[RPBE//rev-vdW-DF2] HCHO* → CH2* + O* on Mo(110) precovered with 4.5 N(CH3)2/nm², supercell area of 1.12 nm² (remark: the layer rearranges into a higher form than its reference, and a lower one may exist): activation barrier relative to the adsorbed reactant = 0.81 eV, E_a,rev (from separately adsorbed products) = 2.25 eV, change in apparent activation energy relative to the clean surface, both measured from the gas phase = 1.20 eV